DFT results

Rh2V3Nb3 (R32, rhombohedral) by r2SCAN → abs(CQ) for V 1.09 MHz, highest zero-field quadrupole resonance frequency of the V nuclei 0.235 MHz, Rh-site Vzz -0.12 ×10²¹ V/m², (Vxx − Vyy)/Vzz at the Rh site 0.00
Ga2Zn2ScSr (P-3m1, trigonal) by r2SCAN → abs(CQ) for Sc 4.30 MHz, highest zero-field quadrupole resonance frequency of the Sc nuclei 0.921 MHz, Zn-site Vzz 5.52 ×10²¹ V/m², (Vxx − Vyy)/Vzz at the Zn site 0.00, abs(CQ) for Zn 16.3 MHz, highest zero-field quadrupole resonance frequency of the Zn nuclei 4.89 MHz
ReK2CsO4 (I-4, tetragonal) by r2SCAN → abs(CQ) for Re 3381 MHz, highest zero-field quadrupole resonance frequency of the Re nuclei 1014 MHz, O-site Vzz 6.99 ×10²¹ V/m², (Vxx − Vyy)/Vzz at the O site 0.06, abs(CQ) for O 4.32 MHz, highest zero-field quadrupole resonance frequency of the O nuclei 1.30 MHz
In2MgCa2 (P4/mbm, tetragonal) by r2SCAN → abs(CQ) for Mg 8.48 MHz, highest zero-field quadrupole resonance frequency of the Mg nuclei 2.55 MHz, In-site Vzz -8.74 ×10²¹ V/m², (Vxx − Vyy)/Vzz at the In site 0.46, abs(CQ) for In 163 MHz, highest zero-field quadrupole resonance frequency of the In nuclei 26.7 MHz
Sc5Bi2As (Pnma) by r2SCAN → abs(CQ) for As 30.4 MHz, highest zero-field quadrupole resonance frequency of the As nuclei 15.8 MHz
Mg2InAl (P4/mmm) by r2SCAN → abs(CQ) for In 54.8 MHz, highest zero-field quadrupole resonance frequency of the In nuclei 9.13 MHz, Al-site Vzz -0.74 ×10²¹ V/m², (Vxx − Vyy)/Vzz at the Al site 0.00, abs(CQ) for Al 2.63 MHz, highest zero-field quadrupole resonance frequency of the Al nuclei 0.789 MHz
Ni4NbAs2 (P4_2/mnm, tetragonal) by r2SCAN → abs(CQ) for Ni 13.7 MHz, highest zero-field quadrupole resonance frequency of the Ni nuclei 7.37 MHz, As-site Vzz -1.79 ×10²¹ V/m², (Vxx − Vyy)/Vzz at the As site 0.47, abs(CQ) for As 13.5 MHz, highest zero-field quadrupole resonance frequency of the As nuclei 6.98 MHz
ULa2Rb2Se6 (C2/m, monoclinic) by r2SCAN+rVV10 → abs(CQ) for La 28.6 MHz, highest zero-field quadrupole resonance frequency of the La nuclei 6.13 MHz
ZnRuN5H13O2Cl4 (Cmc2_1, orthorhombic) by r2SCAN+rVV10 → abs(CQ) for Ru 75.1 MHz, highest zero-field quadrupole resonance frequency of the Ru nuclei 22.5 MHz
RuLaPN (P4/nmm, tetragonal) by r2SCAN → abs(CQ) for N 0.518 MHz, highest zero-field quadrupole resonance frequency of the N nuclei 0.388 MHz
C14H15AlBCl4NO2 (P-1, triclinic) by r2SCAN+rVV10 → abs(CQ) for Al 1.35 MHz, highest zero-field quadrupole resonance frequency of the Al nuclei 0.375 MHz, B-site Vzz 2.66 ×10²¹ V/m², (Vxx − Vyy)/Vzz at the B site 0.81, abs(CQ) for B 2.61 MHz, highest zero-field quadrupole resonance frequency of the B nuclei 1.44 MHz
C7H5CaNO5 (P2_1/c, monoclinic) by r2SCAN+rVV10 → abs(CQ) for N 4.30 MHz, highest zero-field quadrupole resonance frequency of the N nuclei 3.49 MHz
AuAg2Sr3Ba3 (P-62m, hexagonal) by r2SCAN → abs(CQ) for Sr 14.5 MHz, highest zero-field quadrupole resonance frequency of the Sr nuclei 2.32 MHz, Ag-site Vzz 1.53 ×10²¹ V/m², (Vxx − Vyy)/Vzz at the Ag site 0.00
FeMnCaGe2 (I-4m2, tetragonal) by r2SCAN → abs(CQ) for Mn 5.66 MHz, highest zero-field quadrupole resonance frequency of the Mn nuclei 1.70 MHz, Fe-site Vzz -3.31 ×10²¹ V/m², (Vxx − Vyy)/Vzz at the Fe site 0.00, Ge-site Vzz 8.03 ×10²¹ V/m², (Vxx − Vyy)/Vzz at the Ge site 0.17
Y6GeTe3S2 (C2/m, monoclinic) by r2SCAN+rVV10 → abs(CQ) for S 0.135 MHz, highest zero-field quadrupole resonance frequency of the S nuclei 0.068 MHz
TcS2O8 (C2/c, monoclinic) by r2SCAN+rVV10 → abs(CQ) for S 8.89 MHz, highest zero-field quadrupole resonance frequency of the S nuclei 4.46 MHz
ZnNaCsTe2 (C2/c, monoclinic) by r2SCAN+rVV10 → abs(CQ) for Na 1.88 MHz, highest zero-field quadrupole resonance frequency of the Na nuclei 0.943 MHz, Zn-site Vzz -1.33 ×10²¹ V/m², (Vxx − Vyy)/Vzz at the Zn site 0.59, abs(CQ) for Zn 3.92 MHz, highest zero-field quadrupole resonance frequency of the Zn nuclei 1.11 MHz
Ba2MgAl3Sn4 (P-4m2) by r2SCAN → abs(CQ) for Mg 0.912 MHz, highest zero-field quadrupole resonance frequency of the Mg nuclei 0.274 MHz
Pt6Ca2AsP (Pmmn, orthorhombic) by r2SCAN → abs(CQ) for As 28.7 MHz, highest zero-field quadrupole resonance frequency of the As nuclei 15.4 MHz, P-site Vzz -0.80 ×10²¹ V/m², (Vxx − Vyy)/Vzz at the P site 0.78
KVO2(SeO4)·3H2O (P2_1, monoclinic) by r2SCAN → abs(CQ) for V 8.93 MHz, highest zero-field quadrupole resonance frequency of the V nuclei 1.77 MHz, Se-site Vzz -6.63 ×10²¹ V/m², (Vxx − Vyy)/Vzz at the Se site 0.28
CoSbP (P2_1/c, monoclinic) by r2SCAN → abs(CQ) for Sb 128 MHz, highest zero-field quadrupole resonance frequency of the Sb nuclei 37.0 MHz, P-site Vzz -6.35 ×10²¹ V/m², (Vxx − Vyy)/Vzz at the P site 0.31
InCeCs2Br6 (Pmmn, orthorhombic) by r2SCAN+U → abs(CQ) for In 29.0 MHz, highest zero-field quadrupole resonance frequency of the In nuclei 4.56 MHz
Mn2VNb3 (P4/mmm, tetragonal) by r2SCAN → abs(CQ) for Mn 8.31 MHz, highest zero-field quadrupole resonance frequency of the Mn nuclei 2.49 MHz
BiPd4As2 (P4_2/mnm, tetragonal) by r2SCAN → abs(CQ) for As 81.9 MHz, highest zero-field quadrupole resonance frequency of the As nuclei 41.3 MHz
MnTa4Si3 (I4/mcm, tetragonal) by r2SCAN → abs(CQ) for Mn 42.0 MHz, highest zero-field quadrupole resonance frequency of the Mn nuclei 12.5 MHz
VOSe (P3m1, trigonal) by r2SCAN+rVV10 → abs(CQ) for O 0.528 MHz, highest zero-field quadrupole resonance frequency of the O nuclei 0.158 MHz, Se-site Vzz -17.2 ×10²¹ V/m², (Vxx − Vyy)/Vzz at the Se site 0.00
CuNi2FeN (P4/mmm, tetragonal) by r2SCAN → abs(CQ) for N 0.398 MHz, highest zero-field quadrupole resonance frequency of the N nuclei 0.299 MHz
Sr2Li2AsP (P-6m2, hexagonal) by r2SCAN → abs(CQ) for As 30.1 MHz, highest zero-field quadrupole resonance frequency of the As nuclei 15.0 MHz, P-site Vzz 0.95 ×10²¹ V/m², (Vxx − Vyy)/Vzz at the P site 0.00
Ga4Ag5Mg2 (Immm, orthorhombic) by r2SCAN → abs(CQ) for Ga 29.9 MHz, highest zero-field quadrupole resonance frequency of the Ga nuclei 14.9 MHz
C20H16ClNO (P-1, triclinic) by r2SCAN+rVV10 → abs(CQ) for N 5.30 MHz, highest zero-field quadrupole resonance frequency of the N nuclei 4.28 MHz, Cl-site Vzz 34.8 ×10²¹ V/m², (Vxx − Vyy)/Vzz at the Cl site 0.10, abs(CQ) for Cl 68.7 MHz, highest zero-field quadrupole resonance frequency of the Cl nuclei 34.4 MHz
La2PdAl (R3m) by r2SCAN → abs(CQ) for Al 6.97 MHz, highest zero-field quadrupole resonance frequency of the Al nuclei 2.09 MHz
AlInBa2Se5 (Cmc2_1, orthorhombic) by r2SCAN+rVV10 → abs(CQ) for Al 3.62 MHz, highest zero-field quadrupole resonance frequency of the Al nuclei 0.976 MHz